DFT results

Crystal, Symmetry, Case, Theory, Remark, Ionization energy [eV], observed
Bi1 Sb1 Se1 Te2, -, sheet, LDA, doubtful, 5.35, -
CdGeN2, P3m1, "(11-20) surface, 4.9 Å film", PW91, -, 5.22, -
α-Ga2O3, R-3c, "(0001) surface, 4.5 Å film", HSE06@PBE, -, 7.47, -
zinc-blende CdS (110) surface, "F-43m, #216", t_film = 6.2 Å, r2SCAN, -, 6.11, "CdS (phase not stated): ionisation energy = 6.7 eV (single crystal, (110) face, 1x1 surface)"
Ge1 Si1 Sn1 (001) surface, "C2/m, #12", "hydrogen-terminated film, 10.6 Å thick", PBEsol, -, 4.65, -
B1 N1, "Fmm2, #42", "sheet, 5 monolayers", LDA, -, 6.14, -
O8 Ti3 Zn2 (0001) surface, "R-3m, #166", t_film = 14.1 Å, RPBE, -, 6.32, -
Hg2 S2 Se1 Zn1 (11-20) surface, "P3m1, #156", t_film = 8.3 Å, PBE, -, 5.67, -
layered perovskite LiLaTiO4 (100) surface, -, t_film = 5.6 Å, PBEsol+U, -, 4.49, -
PbSnS2, Amm2, "(010) surface, 4.1 Å film", r2SCAN, -, 5.27, -
antifluorite Li2Te (111) surface, -, t_film = 11.2 Å, PBE+D3(BJ)+SOC, -, 4.20, -
As1 Hg3 I1 Se4, "P6_3mc, #186", "sheet, 2 monolayers", LDA, doubtful, 5.55, -
BiTeI, P63mc, "sheet, 4 layers", rVV10, doubtful, 4.47, -
In4 S1 Se2 Te1, "Cm, #8", "sheet, 2 monolayers", r2SCAN, doubtful, 5.58, -
K3BrI2, P-3m1, "(10-10) surface, 8.6 Å film", PBE, -, 4.75, -
Ga3AlN4, P3m1, "(11-20) surface, 6.3 Å film", HSE06@PBE, -, 6.75, -